DFT results

According to r2SCAN shifted to the HSE06 gap, LaCe2GeN5 [I4/mcm] has a calculated absorption onset energy minus bandgap of 0.17 eV, a direct-transition absorption onset at α = 10 × 10⁴ cm⁻¹ of 2.33 eV, an α at 589 nm (direct transitions only) of 2.3 per μm and an ideal solar cell efficiency for a 0.5 μm thick absorber with direct absorption only of 20.4 %.